Simulation summary

With HSE06, we obtain for CaMg3As2N6 in P1 (remark: doubtful: it includes the strain energy of another functional's geometry) an energy of mixing ΔE_mix (reference states: Mg2AsN3 and Ca2AsN3, both in space group Cmc21) of 16.98 meV/atom.